Simulation summary

We ran r2SCAN+rVV10 on PtHgSe3 (space group #148) and found that its volumetric mass density is 9.14 g/cm³, its decomposition energy ΔEd (compound minus competing phases) is 56 meV atom⁻¹ and its energy of cohesion is 3.31 eV atom⁻¹.

We ran derived from the filling of voids (a learned potential's choice of filling) on wolframite-type MoMnO4 (space group #13) and found that its gravimetric capacity when filled with Li is 121 mAh/g.

We ran r2SCAN on Al3Nb6O11 (space group P-3m1) and found that its magnetic moment is 0.00 μ_B/atom.

When In2Se3 (space group #9) (gap: G0W0, wavelength: 589, thickness: 500) is calculated with an independent-particle absorption spectrum (r2SCAN, shifted to G0W0's gap), the theoretical blueshift of the optical absorption onset from the electronic band gap is 0.11 eV, the RI at 589 nm is 2.82 and the birefringence at a wavelength of 589 nm is 0.090.